Computed values

| Crystal | Space group | Method | Result |
|---|---|---|---|
| Sc$_3$Zr$_3$CuTe$_2$ | P$\bar{6}$2m, hexagonal | r2SCAN | plasma frequency ω$_p$ 2.52 eV; RMS Fermi velocity 2.38 ×10⁵ m/s; product of resistivity and mean free path 20.2 ×10⁻¹⁶ Ω m²; smallest intraband plasma frequency 1.90 eV; maximum plasma frequency 3.44 eV; resistivity–mean free path product along the best axis 11.0 ×10⁻¹⁶ Ω m² |
| KEu$_2$MoO$_6$ | C2/m, monoclinic | r2SCAN | plasma frequency ω$_p$ 0.32 eV; RMS Fermi velocity 0.22 ×10⁵ m/s; product of resistivity and mean free path 123 ×10⁻¹⁶ Ω m²; smallest intraband plasma frequency 0.24 eV; maximum plasma frequency 0.40 eV; resistivity–mean free path product along the best axis 84.4 ×10⁻¹⁶ Ω m² |
| Sc$_5$Cr$_2$C$_7$ | Cmmm, orthorhombic | r2SCAN | plasma frequency ω$_p$ 1.86 eV; RMS Fermi velocity 2.73 ×10⁵ m/s; product of resistivity and mean free path 40.9 ×10⁻¹⁶ Ω m²; smallest intraband plasma frequency 1.16 eV; maximum plasma frequency 2.21 eV; resistivity–mean free path product along the best axis 29.9 ×10⁻¹⁶ Ω m² |
| ordered Hf$_{0.75}$Zr$_{0.25}$Co | R$\bar{3}$m, rhombohedral | r2SCAN | plasma frequency ω$_p$ 4.24 eV; RMS Fermi velocity 5.18 ×10⁵ m/s; product of resistivity and mean free path 15.0 ×10⁻¹⁶ Ω m²; smallest intraband plasma frequency 4.24 eV; maximum plasma frequency 4.26 eV; resistivity–mean free path product along the best axis 14.9 ×10⁻¹⁶ Ω m² |
| Mg$_2$Cu$_4$Ga$_3$ | Cmce, orthorhombic | r2SCAN | plasma frequency ω$_p$ 5.97 eV; RMS Fermi velocity 8.17 ×10⁵ m/s; product of resistivity and mean free path 12.3 ×10⁻¹⁶ Ω m²; smallest intraband plasma frequency 5.25 eV; maximum plasma frequency 6.94 eV; resistivity–mean free path product along the best axis 9.91 ×10⁻¹⁶ Ω m² |
| Ca$_3$Pd$_6$In$_2$ | Im$\bar{3}$m, cubic | r2SCAN | plasma frequency ω$_p$ 3.26 eV; RMS Fermi velocity 4.67 ×10⁵ m/s; product of resistivity and mean free path 23.0 ×10⁻¹⁶ Ω m² |
| CaMnFeSi2 | I-4m2 | r2SCAN | plasma frequency ω$_p$ 2.17 eV; RMS Fermi velocity 2.60 ×10⁵ m/s; product of resistivity and mean free path 28.3 ×10⁻¹⁶ Ω m²; smallest intraband plasma frequency 1.88 eV; maximum plasma frequency 2.30 eV; resistivity–mean free path product along the best axis 25.2 ×10⁻¹⁶ Ω m² |
| V$_6$Mn$_5$Co | Immm, orthorhombic | r2SCAN | plasma frequency ω$_p$ 3.40 eV; RMS Fermi velocity 3.31 ×10⁵ m/s; product of resistivity and mean free path 15.7 ×10⁻¹⁶ Ω m²; smallest intraband plasma frequency 3.27 eV; maximum plasma frequency 3.59 eV; resistivity–mean free path product along the best axis 14.2 ×10⁻¹⁶ Ω m² |